Simulation summary

Formula; System; Theory; Remark; Bader charge of Ne [e]; Largest displacement of an atom of the glass [Å]; Strain energy of the glass [eV]
HfAl2O5 glass; one Ne atom, most favorable site in one cell, center to nearest glass atom 2.3 Å before insertion, shortest contact after insertion 2.46 Å for Ne–O, no thermal motion; r2SCAN+rVV10; a learned potential made the glass; -0.05; 0.16; 0.10
Y2Si2O7 glass; one Ne atom, most favorable site in one cell, center to nearest glass atom 2.56 Å before insertion, shortest contact after insertion 2.60 Å for Ne–O, no thermal motion; r2SCAN+rVV10; a learned potential made the glass; -0.03; 0.09; 0.02